formula; symmetry; case; functional; remark; result
Fe2Co3Pt5; P4/mmm, tetragonal; -; EAM (force field); -; "VRH shear modulus G 62.28 GPa; Hill-averaged Young's modulus 171.1 GPa; single-crystal elastic constant C11 335.4 GPa; single-crystal elastic constant C12 157.8 GPa; single-crystal elastic constant C13 204.1 GPa; single-crystal elastic constant C33 240.2 GPa"
La3SnO2; I4/mmm, tetragonal; N atom occupying an O lattice site, 1 in 10; r2SCAN+D3(BJ); -; substitutional energy 2.73 eV
Hf3Ti2In3; P63/mcm; neutral Ne interstitial, 32-atom cell; DFT (r2SCAN); -; N(E) within ~0.4 eV of EF 0.947 states/eV per atom
In2PAs; Pca21, orthorhombic; -; hybrid DFT (HSE06); doubtful: the gap is so narrow that the bands may be crossed or inverted; theoretical VBM–CBM gap 0.11 eV